First-principles data

Within r²SCAN+SOC, Lu<sub>2</sub>CAt<sub>2</sub> (P-3m1) is found to have a density of states within about 0.2 eV of the Fermi level of 0.139 states/eV per atom.

A (11-20)-oriented surface of intermetallic FeCo<sub>3</sub>Pd<sub>2</sub> (P3m1) (6.5 Å film) was studied in HSEsol, where its density of states within about 0.2 eV of the Fermi level equals 0.254 states/eV per atom, its spin polarisation near the Fermi level equals -12.16 % and its largest spin moment on one atom equals 3.336 μB.

Within PBEsol, a (100)-oriented surface of intermetallic SrAu<sub>2</sub>Sn<sub>2</sub> (P4/nmm) (4.6 Å film) (remark: doubtful) is found to have a density of states within about 0.2 eV of the Fermi level of 0.565 states/eV per atom.

Within HISS, a (100)-oriented surface of intermetallic AuIn<sub>8</sub> (I4/mmm) (4.9 Å film) (remark: doubtful) is found to have a density of states within about 0.2 eV of the Fermi level of 0.648 states/eV per atom.